DFT results

V4TiC4 (I4/m)
functional: r2SCAN
lowest optical phonon frequency at Γ (imaginary shown as negative): 212.4 1/cm

monoclinic Ca2Zr3O8 (C2/m)
functional: SevenNet-0 (machine-learned potential)
lowest optical phonon frequency at Γ (imaginary shown as negative): 100.8 1/cm

TaNbAu8 (Cmmm)
functional: PET-OMAD-S (machine-learned potential)
lowest optical phonon frequency at Γ (imaginary shown as negative): 52.06 1/cm

tetragonal AgLaCoAl2 (P4/mmm)
functional: SevenNet-l3i5 (machine-learned potential)
lowest optical phonon frequency at Γ (imaginary shown as negative): -118.4 1/cm